DFT results

| compound | space group | functional | remark | result |
|---|---|---|---|---|
| Fe14MnGe | Cmmm, #65 | r2SCAN | - | electronic density of states at the Fermi level N(EF) 0.64 per eV per atom |
| C6H8CuIN2 | P2_1/c, #14 | r²SCAN+rVV10 | - | average net Bader charge per N atom -1.29 e; average net Bader charge per H atom 0.05 e; average net Bader charge per Cu atom 0.45 e; average net Bader charge per C atom 0.36 e; average net Bader charge per I atom -0.43 e |
| Ce3RuSn6 | Cmcm | r2SCAN | - | bandgap calculated with spin–orbit coupling (SOC) 0.00 eV |
| barium cyanate | R-3c, #167 | r2SCAN | - | electron eff. mass (ab plane) 3.5 mₑ; electron m* (∥ c) 2.6 mₑ |
| Ga5Ba5Si | P-6m2, #187 | r2SCAN | - | reflectance at 450 nm 47 %; reflectance at 550 nm 50 %; reflectance at 633 nm 50 %; reflectance at 650 nm 50 % |
| CaTiP2O8 | C2/c, #15 | r2SCAN | - | band gap pressure coefficient 7.8 meV/GPa; calculated volumetric deformation potential of the energy gap -0.56 eV; calculated rate of change of the minimum vertical gap with the natural logarithm of volume -0.40 eV; bulk modulus 72.5 GPa |
| Zn2Ag2Ba | P-1, #2 | r2SCAN | - | minimum Zn–Zn interatomic distance 2.54 Å; dNN(Ag–Zn) 2.55 Å; dNN(Ba–Zn) 3.44 Å |
| AuSb3Se3 | P21/m | r²SCAN+rVV10 | - | calculated bandgap 0.0 eV |
| Ba3AlB3O9 | R-3, #148 | r2SCAN | - | single-crystal elastic constant C15 11.6 GPa |
| Ga4Sc2Sr | Immm, #71 | r2SCAN | metallic, and in good metals electrons carry most of the heat | K/μ 1.76; longitudinal sound velocity vL 4.77 km s⁻¹; transverse sound velocity 2.71 km s⁻¹; Debye sound velocity vD 3.02 km s⁻¹; Debye temp. 321 K; κ_min 0.72 W/(m·K) |
| Sc6Sb3As2Te | C2/m, #12 | r2SCAN | - | Te-5p N(EF) per eV per Te atom 0.059 |
| Pt3V2 | I4/mmm, #139 | r2SCAN | - | single-crystal elastic constant C11 461 GPa; single-crystal elastic constant C12 61.8 GPa; single-crystal elastic constant C13 153 GPa; single-crystal elastic constant C33 382 GPa; single-crystal elastic constant C44 121 GPa; single-crystal elastic constant C66 61.2 GPa |